At the HSE06 level, Se-site Cl (ClSe) (site 2 of 2) in Zn₄SSeTe₂ (space group R3m) (1 of 6 replaced) shows a theoretical widest gap near the Fermi level of 0.892 eV and a theoretical gap between filled and empty levels of 0.000 eV.

At the HSEsol level, AcZn₂PN₄ (space group I-42m) shows a theoretical widest gap near the Fermi level of 2.639 eV and a theoretical gap between filled and empty levels of 2.639 eV.

According to HSE06, As-site P (PAs) in CuCo₂As₂O₈ (space group P-1) (1 of 8 replaced) (remark: doubtful) has a theoretical widest gap near the Fermi level of 2.826 eV.

According to HSE06, P substituting for N (site 7 of 8) in YScN2 (space group Pmm2) (1 in 16) has a theoretical widest gap near the Fermi level of 0.851 eV and a theoretical gap between filled and empty levels of 0.851 eV.

According to PBEsol, Ni-site Re (ReNi) in Ba₃NiO₄ (space group R-3c) (1 of 4 replaced) (remark: doubtful: the run may have ended in a false, metastable or unconverged electronic or spin state) has a theoretical widest gap near the Fermi level of 0.433 eV and a theoretical gap between filled and empty levels of 0.000 eV.

According to WC, a neutral Cd-on-Zn antisite in CdZn3Sn2O8 (space group R-3m) (28-atom cell) (remark: doubtful) has a theoretical widest gap near the Fermi level of 0.404 eV.

According to HISS, LaFe3B4O12 (space group R32) (remark: not the ground state) has a theoretical widest gap near the Fermi level of 4.611 eV, a theoretical gap between filled and empty levels of 4.611 eV and a largest spin moment on one atom of 4.266 μB.

According to HSE06+D3(BJ), Hf-site vanadium in Hf₂ZrTiSe₈ (space group C2/m) (1 of 8 replaced) has a theoretical widest gap near the Fermi level of 0.430 eV, a net spin moment of the cell of 1 μB and a largest spin moment on one atom of 1.891 μB.